Computed values

PET-OMat-S (machine-learned potential) gives tetragonal Mn2Pt2PdNi (P4mm, no. 99) a bulk modulus K of 145 GPa.
PET-OMAD-S (machine-learned potential) predicts that cubic Ag7Ge (Fm-3m, no. 225) (with the lattice vectors of Pd7Ge) has a bulk modulus K of 222 GPa.
PBEsol gives tetragonal Cd4Ag4Bi3Sb (I4mm, no. 107) a bulk modulus K of 65 GPa.
rVV10 gives tetragonal V5CrFe4 (P4/mmm, no. 123) (remark: doubtful) a bulk modulus K of 215 GPa.
r2SCAN gives tetragonal Cr2NiAg (P4/mmm, no. 123) a bulk modulus K of 110 GPa.
r2SCAN gives tetragonal SrAu2Zn2 (P4/nmm, no. 129) (with the lattice vectors of SrAu2Al2) a bulk modulus K of 74 GPa.
r2SCAN predicts that tetragonal AgScTe2 (I-42d, no. 122) has a bulk modulus K of 41 GPa.
PET-OMAD-S (machine-learned potential) predicts that PbZnSnS3 (P3m1) (remark: doubtful: the cell is unstable against strain in DFT) has a bulk modulus K of 63 GPa.
HSE06 predicts that tetragonal Ca4PS2Cl (I4/mmm, no. 139) has a bulk modulus K of 51 GPa.
GAM gives tetragonal ZnPd2In (P4/mmm, no. 123) a bulk modulus K of 108 GPa.
HSE06 predicts that Ir5Sn2 (P4/mmm) has a bulk modulus K of 208 GPa.
HSE06 gives orthorhombic SrPdIrAl5 (Imm2, no. 44) a bulk modulus K of 77 GPa.